Bi substituting for Si (Bi_Si) (site 2 of 2) in CaZrIr4Si4 in P4/mmm (1 in 16) was studied in r2SCAN+SOC, where its electronic density of states near the Fermi level (within about 0.4 eV) equals 0.289 states/eV per atom.
A neutral Y-site vacancy (V_Y) (site 3 of 3) in LaY3O6 in R3 (70-atom cell, from the pure elements) was studied in LDA (remark: doubtful: it includes the strain energy of another functional's geometry), where its E_f equals 13.89 eV.
ZnMoN2 in P6_3/mmc was studied in HSE06, where its calculated E_gap equals 0.99 eV.
Sn substituting for Sb in half-Heusler MgPdSb in F-43m (7.69% Sn) was studied in BLYP, where its electronic density of states near the Fermi level (within about 0.4 eV) equals 0.398 states/eV per atom.
The (001) surface of CsHg2GaSe4 in I222 (13.7 Å film) was studied in LDA, where its E_vac − E_CBM equals 3.72 eV.
Within HSE06, orthorhombic Pd2Sn is found to have an electronic density of states near the Fermi level (within about 0.4 eV) of 0.272 states/eV per atom.
Bi substituting for Te (next to 3 Sc) in Sc2GeSb2Te7 in P-3m1 (1 in 21) was studied in r2SCAN0, where its calculated energy separation between the highest filled and lowest empty states equals 0.000 eV.
Within r2SCAN, Hf substituting for Ta (Hf_Ta) in Ta2NbIn2Se6 in C2 (1 in 6) is found to have a unit-cell edge length a of 10.54 Å, a cell length b of 6.087 Å and a mean dopant–neighbour distance over the 6 closest atoms of 2.660 Å.
Within HSE06, the (001) surface of epsilon-FeSi in P213 (6.6 Å film) is found to have a total magnetic moment per atom of 0.94 Bohr magnetons per atom.
The (0 1 0) surface of W2MoVO8 in Cmmm (6.8 Å film) was studied in WC (remark: doubtful), where its electronic density of states near the Fermi level (within about 0.2 eV) equals 0.456 states/eV per atom, its spin polarisation near the Fermi level equals -29.72 % and its maximum local spin moment equals 1.659 Bohr magnetons.
Ag substituting for Au (Ag_Au) in BaMgAu2Ga in I-4m2 (1 in 10) was studied in r2SCAN, where its energy of substitution equals 0.99 eV.
The (1 0 0) surface of FeIr2 in C2/m (4.7 Å film) was studied in PBEsol (remark: not the ground state), where its total magnetic moment per atom equals 0.83 Bohr magnetons per atom.
Within PBEsol, Cu substituting for Mg (Cu_Mg) in MgTiZn in P4/nmm (1 in 8) is found to have an energy of substitution of 0.14 eV.
Within r2SCAN+SOC, La12Ag2AuZn6Al3 in C2/m (remark: doubtful: it includes the strain energy of another functional's geometry) is found to have a ΔH_f of -0.38 eV per atom.
The (0 0 1) surface of Hf6Fe5Ni in Immm (13.2 Å film) was studied in r2SCAN, where its surface energy σ equals 2.46 J m-2.
In substituting for Pb (In_Pb) (site 2 of 4) in Pb4Cd2Se3Te3 in Cm (1 in 12) was studied in PBEsol, where its energy of substitution equals 0.33 eV.